1. Cs₂CeBr₆ in Fm3̄m, element: Cs: r2SCAN+rVV10, harmonic lowest optical phonon at Γ (negative if imaginary) by r2SCAN 25 cm⁻¹, highest phonon at Γ without the LO shift by r2SCAN 206 cm⁻¹, lowest phonon among the waves that double the cell (negative if imaginary) by r2SCAN 23 cm⁻¹, most imaginary phonon (negative, or 0 if there is none) by r2SCAN 0 cm⁻¹, top of the phonon spectrum by r2SCAN 225 cm⁻¹, mean phonon frequency by r2SCAN 84 cm⁻¹